{"formula": "Sc2IrZn", "sg": "P4/mmm", "xc": "DFT-r2SCAN", "interband ε2 (3 eV)": 9.0, "interband ε2 (5 eV)": 14}
{"formula": "C18H8Ag3N3O3", "sg": "C2/c, No. 15", "xc": "r²SCAN+rVV10", "energy above hull [meV/atom]": 529, "cohesive energy [eV/atom]": 5.22, "density [g/cm³]": 2.50}
{"formula": "Mn21Si2C6", "sg": "R3, No. 146", "xc": "DFT-r2SCAN", "nearest neighbours (Mn–C) [Å]": 2.03, "nearest neighbours (Mn–Mn) [Å]": 2.38, "nearest neighbours (Mn–Si) [Å]": 2.38}
{"formula": "AcSc(BO3)2", "sg": "R-3", "xc": "DFT-r2SCAN", "energy of formation [eV per atom]": -3.31}
{"formula": "C7H6AuCl3N2", "sg": "Cc", "xc": "r²SCAN+rVV10", "mean Bader basin volume (Au) [Å³]": 21.3, "mean Bader basin volume (C) [Å³]": 10.2, "mean Bader basin volume (N) [Å³]": 17.0, "mean Bader basin volume (H) [Å³]": 4.7, "mean Bader basin volume (Cl) [Å³]": 30.7}
{"formula": "TiNiH3", "sg": "Cmcm, No. 63", "xc": "DFT-r2SCAN", "mean Bader basin volume (Ti) [Å³]": 9.1, "mean Bader basin volume (Ni) [Å³]": 11.5, "mean Bader basin volume (H) [Å³]": 4.5}
{"formula": "Mg2NiPt", "sg": "Fm-3m, No. 225", "xc": "DFT-r2SCAN", "absorption of a small sphere in water (400 to 700 nm) [μm²/μm³]": 20, "absorption of a small sphere in water (700 to 1350 nm) [μm²/μm³]": 3.8}
{"formula": "InTa(PO4)2(SO4)", "sg": "Cc", "xc": "DFT-r2SCAN", "r2SCAN gap without the coupling [eV]": 3.92}